r2SCAN run on a-In–Ga–Zn–O with cation ratio In:Ga:Zn = 1:2:1, O atom (bonded to 1 In and 2 Zn; 2.78 Å from the defect) at an O vacancy holding one H (charge +1; as H on metal; the missing O was bonded to 1 Ga and 3 Zn; nearest metals Zn at 1.7 Å, Zn at 1.9 Å, Zn at 2.1 Å, Ga at 2.7 Å and In at 3.5 Å) (remark: not checked against measurements; a learned potential made the glass; without the cell's charged background, about 0.2 eV higher per unit of positive charge; with the core hole its sign may differ) finished: ΔE_B(O 1s, initial state) with respect to the pristine-film O average = -0.64 eV, ΔE_B(O 1s, initial state) with respect to the same site in the defect-free cell = 0.09 eV
r2SCAN run on a-In–Ga–Zn–O with cation ratio In:Ga:Zn = 2:1:2, O atom (bonded to 1 In and 3 Zn; 3.68 Å from the defect) at interstitial H (charge +1; as a hydroxyl; nearest metals Ga at 2.3 Å, Ga at 2.3 Å, Zn at 2.7 Å, In at 2.8 Å and Zn at 3.0 Å) (remark: not checked against measurements; a learned potential made the glass; without the cell's charged background, about 0.2 eV higher per unit of positive charge; with the core hole its sign may differ) finished: ΔE_B(O 1s, initial state) with respect to the pristine-film O average = -0.21 eV, ΔE_B(O 1s, initial state) with respect to the same site in the defect-free cell = 0.06 eV
r2SCAN run on a-In–Ga–Zn–O with cation ratio In:Ga:Zn = 4:1:1, O atom (bonded to 2 In and 1 Ga; 3.50 Å from the defect) at interstitial H (charge +1; as a hydroxyl; nearest metals In at 2.5 Å, In at 2.6 Å, In at 2.8 Å, Ga at 3.1 Å and In at 3.1 Å) (remark: not checked against measurements; a learned potential made the glass; without the cell's charged background, about 0.2 eV higher per unit of positive charge; with the core hole its sign may differ) finished: ΔE_B(O 1s, initial state) with respect to the pristine-film O average = -0.19 eV, ΔE_B(O 1s, initial state) with respect to the same site in the defect-free cell = 0.18 eV
r2SCAN run on non-crystalline InGaZnO₄ formed by cooling at 270 kelvin per picosecond, O atom (bonded to 2 In and 2 Zn; 3.71 Å from the defect) at an O vacancy holding one H (charge -1; as H on metal; the missing O was bonded to 1 In, 1 Ga and 1 Zn; nearest metals Zn at 1.6 Å, In at 2.0 Å, Ga at 2.5 Å, Zn at 3.1 Å and Zn at 3.5 Å) (remark: not checked against measurements; a learned potential made the glass; it may ionize in a larger cell; metals trap two of the electrons, and in HSE06 such forms are almost never as stable as charge +1; includes a lasting rearrangement of the glass; without the cell's charged background, about 0.2 eV higher per unit of positive charge; with the core hole its sign may differ) finished: ΔE_B(O 1s, initial state) with respect to the pristine-film O average = 0.51 eV, ΔE_B(O 1s, initial state) with respect to the same site in the defect-free cell = 0.00 eV